First-principles data

wurtzite BeO (P63mc), vacancy on O's site, charge +2, no free-carrier scattering, 1e20 defects/cm³, averaged over directions / HSE06 (partly with r²SCAN force constants) + T-matrix and Boltzmann transport (remark: the same calculation in r2SCAN missed its lab check on dopants that give free carriers; the defect's scattering is probably a little low; a lower structure may have been missed; this charge state may not be the stable one) / phonon thermal conductivity degradation (T = 300 K) 56 % / added lattice thermal resistivity Δ(1/κ_L) at room temperature 3.3 m K/kW
BN (F-43m), interstitial H, charge +1, no free-carrier scattering, 1e20 defects/cm³ / r²SCAN + T-matrix and Boltzmann transport (remark: this method missed its lab check on dopants that give free carriers; the defect's scattering is probably a little low; rough, as an atom is too loosely held to be harmonic) / phonon thermal conductivity degradation (T = 300 K) 44 % / added lattice thermal resistivity Δ(1/κ_L) at room temperature 0.98 m K/kW
bixbyite In2O3 (Ia-3), oxygen monovacancy (V_O), neutral, 1e20 defects/cm³ / r²SCAN + T-matrix and Boltzmann transport (remark: this method missed its lab check; a lower structure may have been missed; this charge state may not be the stable one) / phonon thermal conductivity degradation (T = 300 K) 28 % / added lattice thermal resistivity Δ(1/κ_L) at room temperature 29 m K/kW
zinc-blende GaAs (F-43m), C_As, charge -1, no free-carrier scattering, 1e20 defects/cm³ / r²SCAN + T-matrix and Boltzmann transport (remark: this method missed its lab check on dopants that give free carriers; the defect's scattering is probably a little low) / phonon thermal conductivity degradation (T = 300 K) 29 % / added lattice thermal resistivity Δ(1/κ_L) at room temperature 9.4 m K/kW
zinc-blende InP (F-43m), I on P's site, charge +2, no free-carrier scattering, 1e20 defects/cm³ / r²SCAN + T-matrix and Boltzmann transport (remark: this method missed its lab check on dopants that give free carriers; the defect's scattering is probably a little low) / phonon thermal conductivity degradation (T = 300 K) 71 % / added lattice thermal resistivity Δ(1/κ_L) at room temperature 38 m K/kW
diamond cubic Si (Fd-3m), Y on Si's site, charge -1, Y relaxed off the site, no free-carrier scattering, 1e20 defects/cm³ / PBEsol (partly with r²SCAN force constants) + T-matrix and Boltzmann transport (remark: the same calculation in r2SCAN missed its lab check on dopants that give free carriers; from a small supercell, whose images affect the defect strongly; rough, as it relaxed to another structure than r2SCAN's; that move may be an artifact of one k-point; rough, as its distortion may be an artifact of one k-point) / phonon thermal conductivity degradation (T = 300 K) 71 % / added lattice thermal resistivity Δ(1/κ_L) at room temperature 19 m K/kW
β-SiC, Bi_Si, charge +1, no free-carrier scattering, 1e20 defects/cm³ / HSE06 (partly with r²SCAN force constants) + T-matrix and Boltzmann transport (remark: the same calculation in r2SCAN missed its lab check on dopants that give free carriers; the defect's scattering is probably a little low; from a small supercell, whose images affect the defect strongly) / phonon thermal conductivity degradation (T = 300 K) 68 % / added lattice thermal resistivity Δ(1/κ_L) at room temperature 3.9 m K/kW
wurtzite AlN (P6_3mc), Mo_Al, charge +3, no free-carrier scattering, 1e20 defects/cm³, averaged over directions / PBEsol (partly with r²SCAN force constants) + T-matrix and Boltzmann transport (remark: the same calculation in r2SCAN missed its lab check on dopants that give free carriers; the defect's scattering is probably a little low; from a small supercell, whose images affect the defect strongly) / phonon thermal conductivity degradation (T = 300 K) 65 % / added lattice thermal resistivity Δ(1/κ_L) at room temperature 6.0 m K/kW
ZnInGaO4 (R3m), Nb on Ga's site, ordered model, charge +2, no free-carrier scattering, 1e20 defects/cm³, averaged over directions / PBEsol (partly with r²SCAN force constants) + T-matrix and Boltzmann transport (remark: the same calculation in r2SCAN missed its lab check on dopants that give free carriers; the defect's scattering is probably a little low; the real, disordered material conducts heat much less well; probably a little high, from the phonon mesh) / phonon thermal conductivity degradation (T = 300 K) 11 % / added lattice thermal resistivity Δ(1/κ_L) at room temperature 5.1 m K/kW
B1 MgO, Ni_Mg, charge +2, no free-carrier scattering, 1e20 defects/cm³ / r²SCAN + T-matrix and Boltzmann transport (remark: this method missed its lab check on dopants that give free carriers; the defect's scattering is probably a little low) / phonon thermal conductivity degradation (T = 300 K) 18 % / added lattice thermal resistivity Δ(1/κ_L) at room temperature 4.1 m K/kW
cubic InAs (F-43m), Sn_As, charge -1, no free-carrier scattering, 1e20 defects/cm³ / HSE06 (partly with r²SCAN force constants) + T-matrix and Boltzmann transport (remark: the same calculation in r2SCAN missed its lab check on dopants that give free carriers; the defect's scattering is probably a little low) / phonon thermal conductivity degradation (T = 300 K) 29 % / added lattice thermal resistivity Δ(1/κ_L) at room temperature 15 m K/kW
cubic BP, As_B, charge +2, no free-carrier scattering, 1e20 defects/cm³ / PBEsol (partly with r²SCAN force constants) + T-matrix and Boltzmann transport (remark: the same calculation in r2SCAN missed its lab check on dopants that give free carriers; from a small supercell, whose images affect the defect strongly) / phonon thermal conductivity degradation (T = 300 K) 66 % / added lattice thermal resistivity Δ(1/κ_L) at room temperature 3.9 m K/kW
cubic diamond (C), Ag_C, neutral, 3 unpaired electrons, 1e20 defects/cm³ / HSE06 (partly with r²SCAN force constants) + T-matrix and Boltzmann transport (remark: the same calculation in r2SCAN missed its lab check; leaves out scattering by the defect's spin or reorientation; from a small supercell, whose images affect the defect strongly) / phonon thermal conductivity degradation (T = 300 K) 79 % / added lattice thermal resistivity Δ(1/κ_L) at room temperature 1.4 m K/kW
zinc-blende AlP (F-43m), F_P, charge +2, F relaxed off the site, no free-carrier scattering, 1e20 defects/cm³ / PBEsol (partly with r²SCAN force constants) + T-matrix and Boltzmann transport (remark: the same calculation in r2SCAN missed its lab check on dopants that give free carriers; the defect's scattering is probably a little low) / phonon thermal conductivity degradation (T = 300 K) 58 % / added lattice thermal resistivity Δ(1/κ_L) at room temperature 17 m K/kW
beta-Si3N4, Y_Si, charge -1, no free-carrier scattering, 1e20 defects/cm³, averaged over directions / r²SCAN + T-matrix and Boltzmann transport (remark: this method missed its lab check on dopants that give free carriers; the defect's scattering is probably a little low; this method makes the pure crystal's conductivity far too high; a defect's relative effect may be much too large) / phonon thermal conductivity degradation (T = 300 K) 73 %
wurtzite InN (P63mc), F on N's site, charge +2, no free-carrier scattering, 1e20 defects/cm³, averaged over directions / HSE06 (partly with r²SCAN force constants) + T-matrix and Boltzmann transport (remark: the same calculation in r2SCAN missed its lab check on dopants that give free carriers; the defect's scattering is probably a little low) / phonon thermal conductivity degradation (T = 300 K) 57 % / added lattice thermal resistivity Δ(1/κ_L) at room temperature 9.9 m K/kW
wurtzite GaN, Au_Ga, charge +1, 3 unpaired electrons, no free-carrier scattering, 1e20 defects/cm³, averaged over directions / PBEsol (partly with r²SCAN force constants) + T-matrix and Boltzmann transport (remark: the same calculation in r2SCAN missed its lab check on dopants that give free carriers; the defect's scattering is probably a little low; leaves out scattering by the defect's spin or reorientation; from a small supercell, whose images affect the defect strongly) / phonon thermal conductivity degradation (T = 300 K) 62 % / added lattice thermal resistivity Δ(1/κ_L) at room temperature 7.3 m K/kW
sapphire (Al2O3), F_i, charge -1, no free-carrier scattering, 1e20 defects/cm³, averaged over directions / r²SCAN + T-matrix and Boltzmann transport (remark: this method missed its lab check on dopants that give free carriers; the defect's scattering is probably a little low) / phonon thermal conductivity degradation (T = 300 K) 17 % / added lattice thermal resistivity Δ(1/κ_L) at room temperature 5.1 m K/kW
wurtzite ZnO (P6_3mc), Ta_Zn, charge +3, no free-carrier scattering, 1e20 defects/cm³, averaged over directions / PBEsol (partly with r²SCAN force constants) + T-matrix and Boltzmann transport (remark: the same calculation in r2SCAN missed its lab check on dopants that give free carriers; the defect's scattering is probably a little low) / phonon thermal conductivity degradation (T = 300 K) 58 % / added lattice thermal resistivity Δ(1/κ_L) at room temperature 30 m K/kW
zinc-blende BAs, Ge_As, charge -1, no free-carrier scattering, 1e20 defects/cm³ / HSE06 (partly with r²SCAN force constants) + T-matrix and Boltzmann transport (remark: the same calculation in r2SCAN missed its lab check on dopants that give free carriers; the change in the bonds probably reaches beyond the atoms calculated) / phonon thermal conductivity degradation (T = 300 K) 43 % / added lattice thermal resistivity Δ(1/κ_L) at room temperature 0.47 m K/kW
zinc-blende Ge0.5Si0.5 (F-43m), Hf_Si, ordered model, neutral, 1e20 defects/cm³ / PBEsol (partly with r²SCAN force constants) + T-matrix and Boltzmann transport (remark: the same calculation in r2SCAN missed its lab check; from a small supercell, whose images affect the defect strongly; the real, disordered material conducts heat much less well) / phonon thermal conductivity degradation (T = 300 K) 74 % / added lattice thermal resistivity Δ(1/κ_L) at room temperature 27 m K/kW
rutile GeO2 (P42/mnm), vacancy on Ge's site, charge -4, no free-carrier scattering, 1e20 defects/cm³, averaged over directions / HSE06 (partly with r²SCAN force constants) + T-matrix and Boltzmann transport (remark: the same calculation in r2SCAN missed its lab check on dopants that give free carriers; the defect's scattering is probably a little low; the change in the bonds probably reaches beyond the atoms calculated; a lower structure may have been missed; this charge state may not be the stable one) / phonon thermal conductivity degradation (T = 300 K) 34 % / added lattice thermal resistivity Δ(1/κ_L) at room temperature 10 m K/kW
monoclinic HfO2 (P2_1/c), P_Hf, charge -1, P relaxed off the site, no free-carrier scattering, 1e20 defects/cm³, averaged over directions / HSE06 (partly with r²SCAN force constants) + T-matrix and Boltzmann transport (remark: the same calculation in r2SCAN missed its lab check on dopants that give free carriers; the defect's scattering is probably a little low; the host's anharmonic force constants fit less well than usual) / phonon thermal conductivity degradation (T = 300 K) 16 % / added lattice thermal resistivity Δ(1/κ_L) at room temperature 15 m K/kW